Calculated properties

According to DFT (r2SCAN), EuZnGe [P6$_{3}$/mmc, No. 194] has a mean interband ε2 from 800 to 2500 nm of 13. At the DFT (r2SCAN) level, Ca$_{3}$Pt$_{2}$Ge$_{3}$ [Cmcm, No. 63] shows a mean interband ε2 from 800 to 2500 nm of 23. At the DFT (r2SCAN) level, TiTa3Mn2 [P4/mmm] shows a mean interband ε2 from 800 to 2500 nm of 30. At the DFT (r2SCAN) level, Ti3CP [Cmcm] shows a mean interband ε2 from 800 to 2500 nm of 33. At the DFT (r2SCAN) level, YRu$_{2}$GeSi [I4mm, No. 107] shows a mean interband ε2 from 800 to 2500 nm of 22. According to DFT (r2SCAN), La$_{2}$NiGe [P2$_{1}$/m, No. 11] has a mean interband ε2 from 800 to 2500 nm of 30. According to DFT (r2SCAN), Hf$_{3}$Pt$_{4}$ [R$\bar{3}$, No. 148] has a mean interband ε2 from 800 to 2500 nm of 43. At the DFT (r2SCAN) level, BiOTeSe$_{2}$ [P4/nmm, No. 129] shows a mean interband ε2 from 800 to 2500 nm of 6.3. At the DFT (r2SCAN) level, YScAs [I4/mmm, No. 139] shows a mean interband ε2 from 800 to 2500 nm of 15. According to DFT (r2SCAN), ScHf3Zn4 [Pmmm] has a mean interband ε2 from 800 to 2500 nm of 24. According to DFT (r2SCAN), RhPt$_{2}$ [Immm, No. 71] has a mean interband ε2 from 800 to 2500 nm of 71. At the DFT (r2SCAN) level, MnIrPd6 [Fm-3m] shows a mean interband ε2 from 800 to 2500 nm of 49.